Relaxed structures from a DFT study of As on Al's site at the As core of the perfect 60° dislocation in AlAs (F-43m)

They can include metastable forms and reference structures, such as a clean host or a free molecule. Learned potentials proposed many of the starting structures, and made any amorphous part.

Carriers that the clean core traps (288 Al and 288 As atoms, charge +1, net moment 1 μB), relaxed in r2SCAN:
576
Lattice="18.933 -19.7561 -0.9002 22.6942 19.7561 0.4501 0 0 16.0645" pbc="T T T"
As 24.822 -0.433 -0.264
As 23.023 -3.705 -0.012
Al 18.33 -2.87 -0.026
Al 25.333 -2.866 -0.01
As 20.884 -6.99 0.15
Al 23.193 -6.169 0.123
As 16.085 -3.741 0.068
As 20.666 -16.873 0.212
Al 23.037 -16.035 0.209
As 23.204 -13.567 0.232
Al 25.562 -12.77 0.246
As 25.621 -10.278 0.217
Al 20.941 -9.453 0.214
As 27.973 -6.918 0.181
Al 16.266 -6.19 0.218
Al 30.31 -5.991 0.241
As 30.357 -3.425 0.151
Al 16.137 -16.056 0.271
As 16.292 -13.601 0.329
Al 18.594 -12.748 0.265
As 18.636 -10.289 0.265
Al 27.962 -9.438 0.253
As 11.14 -0.632 0.331
Al 14.07 -9.495 0.386
As 14.01 -7.065 0.392
Al 11.621 -3.019 0.419
Al 32.899 -2.762 0.449
As 11.781 -10.306 0.515
Al 9.457 -6.379 0.624
As 40.483 -0.438 0.614
Al 35.971 0.433 0.648
As 7.139 -7.062 0.732
As 33.579 -0.365 0.708
As 9.447 -3.99 0.752
As 36.524 2.852 0.786
Al 5.164 -2.843 0.886
Al 34.489 7.037 0.904
Al 8.218 0.337 1.044
Al 32.189 3.944 0.953
As 32.171 6.344 1.007
As 5.772 -0.432 1.072
Al 1.224 0.447 1.056
As 8.862 2.758 1.128
As 29.926 3.114 1.068
Al 29.844 10.28 1.109
As 11.333 6.02 1.237
Al 27.582 7.08 1.177
As 13.674 9.461 1.244
As 27.542 9.503 1.202
Al 11.36 3.478 1.263
As 25.328 6.187 1.299
Al 13.665 6.943 1.303
As 20.683 9.45 1.33
Al 16.023 10.281 1.311
Al 22.99 10.291 1.3
As 16.09 12.767 1.313
As 23.047 12.75 1.331
Al 25.352 13.608 1.289
As 16.253 2.852 1.434
Al 25.459 3.742 1.359
As 18.414 6.159 1.37
Al 20.724 6.988 1.359
Al 18.45 13.57 1.353
As 18.657 16.034 1.413
As 25.538 16.063 1.37
Al 21.033 16.885 1.418
As 23.217 2.86 1.46
Al 18.565 3.694 1.459
As 14.422 -0.515 1.555
Al 16.668 0.403 1.64
As 21.354 -0.436 1.719
As 28.265 -0.367 1.73
Al 23.62 0.423 1.703
As 19.514 -3.71 2.004
As 26.621 -3.653 2.041
Al 21.797 -2.875 1.965
Al 30.255 0.919 2.005
As 24.403 -6.975 2.145
Al 19.705 -6.167 2.149
Al 14.919 -2.913 2.061
Al 28.966 -2.763 2.092
Al 19.551 -16.034 2.226
Al 22.052 -12.739 2.24
As 22.108 -10.271 2.224
Al 24.437 -9.453 2.215
As 17.422 -7.009 2.226
Al 26.73 -6.134 2.167
As 17.221 -16.905 2.265
As 19.726 -13.574 2.265
Al 15.193 -12.746 2.349
As 29.124 -10.322 2.277
Al 17.492 -9.461 2.277
As 31.482 -6.887 2.275
As 15.207 -10.307 2.379
Al 12.862 -6.273 2.415
Al 33.865 -6.136 2.416
As 12.741 -3.852 2.403
Al 10.63 -9.537 2.543
As 34.033 -3.655 2.465
Al 36.47 -2.867 2.525
As 10.601 -7.131 2.607
As 37.028 -0.443 2.644
Al 39.402 0.421 2.628
Al 6.049 -6.218 2.763
Al 8.442 -3.103 2.801
Al 32.657 0.694 2.755
Al 35.52 3.781 2.812
As 6.132 -3.783 2.871
As 33.228 3.062 2.933
As 35.593 6.208 2.892
Al 31.032 7.106 3.036
As 9.027 -0.73 3.09
As 2.313 -0.41 3.054
Al 4.698 0.438 3.081
As 5.246 2.871 3.111
Al 7.676 3.625 3.136
Al 28.777 3.905 3.104
As 30.997 9.514 3.097
As 7.789 6.118 3.156
As 28.74 6.314 3.167
Al 10.16 6.908 3.227
Al 12.509 10.337 3.234
Al 26.412 10.314 3.226
As 12.666 2.741 3.301
As 14.886 6.137 3.33
Al 24.175 7.011 3.312
As 17.195 9.45 3.326
As 24.127 9.461 3.3
Al 19.526 10.273 3.339
As 26.441 12.753 3.28
Al 21.924 13.581 3.349
As 26.609 2.906 3.369
Al 14.995 3.654 3.404
As 21.891 6.162 3.371
Al 17.219 6.974 3.367
As 19.594 12.74 3.357
As 22.134 16.04 3.415
Al 24.472 16.917 3.393
Al 13.139 0.283 3.466
As 19.768 2.863 3.488
Al 22.05 3.706 3.456
As 17.881 -0.436 3.692
Al 20.154 0.417 3.691
Al 27.047 0.494 3.692
As 24.821 -0.432 3.75
As 23.022 -3.704 4.002
Al 18.332 -2.87 3.992
Al 25.331 -2.865 4.005
Al 23.192 -6.169 4.138
As 16.089 -3.742 4.089
As 20.666 -16.873 4.226
Al 23.037 -16.035 4.219
As 23.204 -13.567 4.246
As 25.621 -10.279 4.231
Al 20.941 -9.453 4.229
As 20.883 -6.989 4.164
As 27.973 -6.919 4.197
Al 16.267 -6.189 4.235
As 30.357 -3.425 4.167
Al 16.137 -16.056 4.285
As 16.292 -13.601 4.343
Al 25.563 -12.772 4.255
Al 18.594 -12.748 4.28
As 18.635 -10.288 4.28
Al 27.963 -9.439 4.267
Al 30.31 -5.992 4.256
Al 14.071 -9.497 4.4
As 14.012 -7.069 4.402
Al 11.624 -3.02 4.429
As 11.124 -0.64 4.37
As 11.782 -10.306 4.529
Al 32.9 -2.762 4.465
Al 9.457 -6.379 4.641
As 40.481 -0.438 4.625
As 7.139 -7.063 4.748
As 33.579 -0.365 4.724
Al 35.972 0.433 4.663
As 9.449 -3.992 4.771
As 36.524 2.852 4.801
Al 5.163 -2.843 4.902
Al 34.489 7.037 4.919
Al 32.189 3.944 4.968
As 32.171 6.344 5.023
As 5.761 -0.431 5.101
Al 8.204 0.341 5.097
Al 1.221 0.448 5.061
As 29.926 3.113 5.083
Al 29.843 10.28 5.125
As 8.858 2.758 5.152
Al 27.582 7.08 5.193
As 27.542 9.502 5.218
Al 11.356 3.471 5.273
As 11.332 6.015 5.253
As 25.328 6.187 5.315
Al 13.664 6.941 5.317
As 20.682 9.449 5.346
As 13.674 9.459 5.26
Al 16.022 10.279 5.326
Al 22.989 10.291 5.316
As 23.046 12.75 5.347
As 16.089 12.766 5.328
Al 25.352 13.608 5.304
As 16.249 2.848 5.449
Al 25.459 3.742 5.375
As 18.412 6.156 5.386
Al 20.722 6.987 5.375
Al 18.449 13.569 5.368
As 18.656 16.034 5.428
As 25.537 16.063 5.387
Al 21.032 16.884 5.431
As 23.217 2.86 5.476
Al 18.562 3.691 5.474
As 14.407 -0.52 5.58
As 21.359 -0.437 5.735
As 28.265 -0.367 5.745
Al 16.658 0.398 5.657
Al 23.623 0.424 5.719
As 19.518 -3.711 6.021
Al 21.8 -2.876 5.982
Al 30.255 0.918 6.022
As 26.621 -3.654 6.056
Al 14.921 -2.913 6.08
Al 28.966 -2.764 6.107
Al 19.55 -16.035 6.241
As 22.107 -10.271 6.239
Al 24.437 -9.454 6.229
As 17.424 -7.01 6.242
As 24.402 -6.975 6.16
Al 19.707 -6.168 6.165
Al 26.73 -6.134 6.182
As 17.221 -16.904 6.281
As 19.726 -13.574 6.28
Al 22.052 -12.739 6.254
As 29.124 -10.321 6.292
Al 17.493 -9.462 6.293
As 31.482 -6.887 6.291
Al 15.195 -12.751 6.364
As 15.21 -10.313 6.391
Al 12.864 -6.287 6.426
Al 33.865 -6.136 6.431
As 12.747 -3.868 6.409
As 34.034 -3.655 6.48
Al 36.471 -2.867 6.54
Al 10.63 -9.543 6.559
As 10.601 -7.138 6.622
Al 39.404 0.421 6.643
As 37.03 -0.443 6.66
Al 6.048 -6.222 6.778
Al 8.442 -3.11 6.817
Al 32.658 0.693 6.771
Al 35.52 3.78 6.828
As 6.131 -3.785 6.888
As 33.228 3.061 6.949
As 35.593 6.207 6.907
As 9.029 -0.737 7.147
As 2.29 -0.409 7.067
Al 4.66 0.45 7.084
As 5.239 2.876 7.127
Al 7.669 3.637 7.148
Al 28.777 3.904 7.119
Al 31.032 7.103 7.052
As 30.996 9.511 7.112
As 7.786 6.126 7.172
As 28.739 6.312 7.183
Al 10.158 6.91 7.239
Al 12.509 10.337 7.249
Al 26.411 10.313 7.242
As 12.662 2.74 7.322
As 14.884 6.135 7.346
Al 24.175 7.01 7.328
As 17.193 9.449 7.342
As 24.126 9.46 7.316
As 26.439 12.752 7.296
As 26.608 2.905 7.385
Al 14.996 3.652 7.42
As 21.891 6.161 7.386
Al 17.218 6.973 7.382
Al 19.524 10.272 7.355
As 19.592 12.739 7.373
Al 21.921 13.58 7.364
As 22.127 16.039 7.43
Al 24.462 16.915 7.405
Al 13.161 0.297 7.507
As 19.768 2.862 7.504
Al 22.05 3.706 7.472
As 17.887 -0.438 7.703
Al 20.159 0.417 7.706
Al 27.048 0.493 7.709
As 24.822 -0.433 7.767
As 23.024 -3.705 8.018
Al 18.336 -2.872 8.009
Al 25.333 -2.866 8.022
As 16.091 -3.742 8.107
As 20.664 -16.872 8.243
Al 23.033 -16.032 8.235
As 25.62 -10.276 8.247
Al 20.941 -9.454 8.245
As 20.884 -6.99 8.18
As 27.973 -6.918 8.212
Al 23.193 -6.17 8.154
As 30.358 -3.425 8.183
Al 16.138 -16.056 8.302
As 23.202 -13.564 8.262
Al 25.56 -12.767 8.272
Al 18.594 -12.749 8.296
As 18.635 -10.289 8.296
Al 27.962 -9.438 8.282
Al 16.27 -6.192 8.252
Al 30.31 -5.991 8.272
As 16.292 -13.601 8.36
Al 14.075 -9.51 8.414
As 14.019 -7.084 8.41
Al 11.634 -3.075 8.441
As 11.148 -0.691 8.396
As 11.782 -10.312 8.545
Al 32.9 -2.762 8.481
As 40.478 -0.438 8.644
Al 9.456 -6.398 8.657
As 33.58 -0.365 8.739
Al 35.973 0.433 8.679
As 7.136 -7.07 8.764
As 9.446 -4.009 8.785
As 36.524 2.852 8.817
Al 5.146 -2.849 8.909
Al 34.489 7.033 8.935
Al 32.189 3.942 8.984
As 32.17 6.342 9.039
As 5.707 -0.425 9.106
Al 1.216 0.449 9.083
Al 8.109 0.367 9.084
As 29.926 3.112 9.099
Al 29.842 10.273 9.141
As 8.843 2.762 9.166
Al 27.581 7.077 9.209
As 27.54 9.499 9.234
Al 11.347 3.48 9.285
As 11.328 6.019 9.269
As 25.327 6.186 9.331
Al 13.664 6.942 9.332
As 13.673 9.459 9.276
Al 16.022 10.28 9.342
Al 22.988 10.29 9.332
As 16.089 12.766 9.345
Al 25.347 13.605 9.318
Al 25.459 3.741 9.391
As 18.413 6.158 9.402
Al 20.723 6.987 9.391
As 20.681 9.449 9.362
As 23.043 12.749 9.363
Al 18.449 13.569 9.384
As 18.655 16.034 9.445
As 25.523 16.061 9.4
Al 21.031 16.884 9.449
As 16.253 2.85 9.466
As 23.217 2.859 9.492
Al 18.566 3.693 9.49
As 14.429 -0.513 9.603
Al 16.684 0.403 9.671
Al 23.624 0.423 9.736
As 21.36 -0.438 9.751
As 28.265 -0.368 9.762
As 19.52 -3.713 10.038
Al 21.802 -2.877 9.998
Al 30.256 0.917 10.036
As 26.622 -3.654 10.072
Al 14.933 -2.915 10.102
Al 28.966 -2.764 10.124
Al 24.436 -9.453 10.247
As 24.403 -6.975 10.177
Al 19.708 -6.17 10.182
Al 26.73 -6.135 10.199
As 17.221 -16.904 10.298
Al 19.55 -16.034 10.259
As 19.725 -13.574 10.297
Al 22.052 -12.739 10.272
As 22.107 -10.271 10.256
As 29.123 -10.319 10.308
Al 17.493 -9.464 10.309
As 17.425 -7.012 10.259
As 31.482 -6.886 10.307
Al 15.194 -12.749 10.382
As 15.208 -10.31 10.413
Al 12.877 -6.324 10.438
Al 33.865 -6.136 10.448
As 12.77 -3.906 10.414
As 34.034 -3.655 10.497
Al 10.63 -9.552 10.575
As 10.604 -7.148 10.638
Al 36.471 -2.867 10.557
As 37.029 -0.443 10.677
Al 39.403 0.421 10.662
Al 6.039 -6.234 10.792
Al 8.408 -3.146 10.816
Al 32.658 0.693 10.787
Al 35.52 3.779 10.845
As 6.101 -3.795 10.898
As 35.593 6.206 10.924
As 33.228 3.061 10.966
As 8.873 -0.734 11.127
As 2.288 -0.408 11.089
Al 4.655 0.457 11.115
As 5.237 2.881 11.145
Al 28.776 3.902 11.136
Al 31.031 7.099 11.068
As 30.994 9.507 11.128
Al 7.664 3.644 11.167
As 7.783 6.131 11.189
As 28.739 6.31 11.199
As 12.661 2.784 11.348
Al 10.155 6.914 11.257
Al 24.174 7.008 11.344
As 24.123 9.458 11.332
Al 12.509 10.338 11.266
Al 26.408 10.309 11.258
As 26.431 12.747 11.312
As 26.608 2.904 11.401
Al 15.013 3.668 11.441
As 14.888 6.146 11.363
As 21.891 6.161 11.402
Al 17.223 6.977 11.399
As 17.195 9.452 11.358
Al 19.526 10.274 11.372
As 19.592 12.74 11.389
Al 21.922 13.581 11.381
As 22.128 16.04 11.448
Al 24.463 16.916 11.426
Al 13.228 0.383 11.52
As 19.77 2.862 11.52
Al 22.051 3.706 11.488
As 17.891 -0.438 11.722
Al 20.163 0.417 11.723
Al 27.048 0.493 11.725
As 24.822 -0.434 11.783
As 11.147 -0.818 11.931
As 23.024 -3.706 12.035
Al 18.341 -2.871 12.026
Al 25.333 -2.866 12.038
As 16.098 -3.747 12.123
As 20.884 -6.991 12.198
As 27.973 -6.918 12.229
Al 23.193 -6.17 12.171
As 30.358 -3.425 12.199
As 20.664 -16.872 12.26
Al 16.137 -16.056 12.319
Al 23.033 -16.032 12.258
As 23.203 -13.565 12.28
Al 25.56 -12.767 12.292
Al 18.594 -12.749 12.313
As 18.636 -10.29 12.313
As 25.62 -10.276 12.264
Al 20.941 -9.454 12.263
Al 27.962 -9.437 12.3
Al 16.271 -6.196 12.268
Al 30.311 -5.991 12.289
As 16.292 -13.601 12.378
Al 14.073 -9.505 12.438
As 14.016 -7.076 12.445
Al 11.608 -3.167 12.436
Al 32.9 -2.762 12.498
As 11.783 -10.31 12.564
Al 9.448 -6.412 12.669
As 40.478 -0.438 12.662
Al 35.972 0.433 12.696
As 7.128 -7.075 12.778
As 9.408 -4.023 12.793
As 33.579 -0.365 12.756
As 36.524 2.852 12.834
Al 5.154 -2.848 12.936
Al 32.189 3.942 13.001
Al 34.49 7.034 12.952
As 5.726 -0.422 13.125
Al 1.216 0.45 13.105
Al 8.129 0.386 13.146
As 29.926 3.113 13.116
As 32.17 6.342 13.056
As 8.851 2.776 13.18
Al 27.58 7.075 13.225
Al 29.839 10.269 13.157
Al 11.359 3.501 13.33
As 11.329 6.031 13.289
As 25.326 6.185 13.347
As 13.674 9.463 13.292
As 27.537 9.497 13.25
Al 22.989 10.291 13.349
Al 25.349 13.607 13.337
Al 25.459 3.74 13.407
As 18.413 6.158 13.418
Al 13.667 6.946 13.353
Al 20.724 6.988 13.408
As 20.682 9.45 13.379
Al 16.023 10.281 13.359
As 23.045 12.75 13.38
As 16.089 12.767 13.361
Al 18.45 13.57 13.401
As 25.529 16.063 13.42
As 16.255 2.852 13.484
As 23.217 2.859 13.508
Al 18.568 3.693 13.507
As 18.656 16.035 13.461
Al 21.031 16.885 13.467
As 14.406 -0.513 13.596
Al 16.666 0.401 13.679
As 21.36 -0.438 13.769
As 28.265 -0.367 13.779
Al 23.624 0.423 13.752
Al 21.802 -2.876 14.015
As 19.52 -3.712 14.056
As 26.622 -3.653 14.089
Al 14.918 -2.918 14.1
Al 28.966 -2.764 14.14
Al 30.255 0.918 14.054
As 24.403 -6.975 14.194
Al 19.708 -6.169 14.198
Al 26.73 -6.134 14.215
As 17.221 -16.904 14.315
Al 19.55 -16.034 14.277
As 19.726 -13.574 14.314
Al 22.052 -12.739 14.29
As 22.108 -10.271 14.273
As 29.124 -10.316 14.326
Al 17.493 -9.464 14.326
Al 24.437 -9.453 14.264
As 17.425 -7.012 14.277
As 31.483 -6.885 14.324
Al 15.194 -12.749 14.4
As 15.209 -10.31 14.432
Al 12.863 -6.282 14.464
Al 33.866 -6.135 14.464
As 12.739 -3.854 14.455
As 34.034 -3.654 14.514
Al 10.631 -9.542 14.592
Al 36.471 -2.867 14.574
As 10.601 -7.136 14.655
As 37.029 -0.443 14.694
Al 39.404 0.421 14.68
Al 6.048 -6.221 14.811
Al 8.441 -3.109 14.846
Al 32.657 0.693 14.804
As 6.131 -3.782 14.917
Al 35.52 3.78 14.861
As 35.593 6.207 14.941
As 33.227 3.062 14.982
As 9.053 -0.737 15.092
As 2.299 -0.409 15.105
Al 4.674 0.448 15.145
Al 31.032 7.103 15.085
As 30.996 9.512 15.145
As 5.242 2.877 15.162
Al 7.671 3.641 15.193
Al 28.777 3.904 15.152
As 7.786 6.129 15.206
As 28.74 6.313 15.216
Al 10.157 6.917 15.281
As 24.126 9.461 15.349
Al 12.509 10.34 15.283
Al 26.411 10.313 15.275
As 26.44 12.753 15.328
As 12.672 2.748 15.355
As 26.608 2.905 15.418
As 14.888 6.141 15.379
As 21.892 6.162 15.419
Al 17.221 6.976 15.415
Al 24.175 7.01 15.36
As 17.195 9.452 15.374
Al 19.526 10.274 15.388
As 19.593 12.74 15.406
Al 21.923 13.581 15.398
Al 24.466 16.917 15.445
Al 13.165 0.295 15.526
As 19.769 2.862 15.537
Al 15.001 3.66 15.455
Al 22.051 3.706 15.504
As 22.13 16.04 15.465
As 17.879 -0.436 15.734
Al 20.153 0.416 15.736
Al 27.047 0.493 15.742
